Ge2Sc2Te5 in P-3m1 was studied in LDA, where its volume equals 27.1 Å³/atom.
Within PBE0@PBE, paraelectric SnPS3 (under biaxial strain of +0.75% in the (001) plane) is found to have a computed band gap of 3.19 eV.
Within SevenNet-l3i5 (machine-learned potential), Ga4ZnCdO8 in F-43m (under biaxial strain of -1.2% in the (110) plane) is found to have a volume of 11.3 Å³/atom.
Within PBE+D3(BJ), Re2Sn2S7Se in P3m1 is found to have a density of states within about 0.4 eV of the Fermi level of 0.349 states/eV per atom.
Within HSE06, AlYSc2O6 in P-6m2 (at the lattice parameters of Sc2InAlO6) is found to have a computed band gap of 5.10 eV.
A 2D slab of WSSe was studied in r2SCAN (remark: doubtful), where its hole mass (harmonic mean over directions) equals 0.413 m_e.
CuMo in P4/nmm was studied in PBEsol, where its resistivity times mean free path, ρλ (in the basal plane) equals 9.331 10⁻¹⁶ Ω m² and its resistivity times mean free path, ρλ (along c) equals 12.47 10⁻¹⁶ Ω m².
macedonite (lead titanium oxide) (under biaxial strain of -2% in the (001) plane) was studied in GW (G0W0@PBE), where its computed smallest direct gap equals 4.445 eV.
Within PBEsol, PdCoFe2 in Cmmm (under biaxial strain of -1% in the (010) plane) (remark: doubtful) is found to have an energy relative to the unstrained cell of 0.837 meV/atom.
A sheet of Bi2Sb2SeS2Te3 was studied in PBE, where its ionization energy equals 5.40 eV.
Within AM05, PbFeRu2 in Fm-3m is found to have a formation energy of 0.41 eV/atom.
Within WC, Nb2Ti3HfN6 in P3m1 (P = 2 GPa) is found to have a density of states within about 0.4 eV of the Fermi level of 0.411 states/eV per atom.
Within PBE, GaIn2ScN4 in P3m1 (P = 5 GPa) is found to have a change in volume of -3.409 %.
Within MACE-MPA-0 (machine-learned potential), Ba2BiTaO6 in Amm2 (remark: without LO-TO splitting) is found to have a highest zone-center phonon frequency of 748 cm-1.
PdK2C2 in P-3m1 (uniaxial [0001] strain of +2.4%) was studied in LDA, where its energy relative to the unstrained cell equals 11.02 meV/atom and its uniaxial stress, positive in tension equals 6.415 GPa.
Within PBEsol+U, FeAlO3 in R32 (at 6 GPa) is found to have a largest spin moment on one atom of 4.335 μB.